According to rev-vdW-DF2, SiBr3CH3 adsorbed on the (110) facet of Mo3Si with Si as the terminating layer (remark: this method missed its lab check on binding energies; an adsorbed state has a lower form, perhaps behind a barrier) has a Gibbs free energy change on adsorption (harmonic) at 200 °C and 10 Pa of 0.64 eV, a Gibbs free energy change on adsorption (harmonic) at 300 °C and 10 Pa of 0.89 eV and a Gibbs free energy change on adsorption (harmonic) at 400 °C and 10 Pa of 1.15 eV.
At the r2SCAN+rVV10//rev-vdW-DF2 level, SiClF3 adsorbed on the (110) facet of Mo5Si3 with Si as the terminating layer (remark: the same calculation in rev-vdW-DF2 missed its lab check on binding energies) shows a Gibbs free energy change on adsorption (harmonic) at 200 °C and 10 Pa of 0.85 eV, a Gibbs free energy change on adsorption (harmonic) at 300 °C and 10 Pa of 1.08 eV and a Gibbs free energy change on adsorption (harmonic) at 400 °C and 10 Pa of 1.30 eV.
According to optB88-vdW//rev-vdW-DF2, MoOBr3 adsorbed on Mo(110) (remark: the same calculation in rev-vdW-DF2 missed its lab check on binding energies) has a Gibbs free energy change on adsorption (harmonic) at 200 °C and 10 Pa of -4.28 eV, a Gibbs free energy change on adsorption (harmonic) at 300 °C and 10 Pa of -3.98 eV and a Gibbs free energy change on adsorption (harmonic) at 400 °C and 10 Pa of -3.67 eV.
According to r2SCAN+rVV10//rev-vdW-DF2, SiH4* on Si-terminated TiSi2(021) (C49 phase, cell with a < c < b) (remark: the same calculation in rev-vdW-DF2 missed its lab check on binding energies) has a Gibbs free energy change on adsorption (harmonic) at 200 °C and 10 Pa of 0.85 eV, a Gibbs free energy change on adsorption (harmonic) at 300 °C and 10 Pa of 1.06 eV and a Gibbs free energy change on adsorption (harmonic) at 400 °C and 10 Pa of 1.27 eV.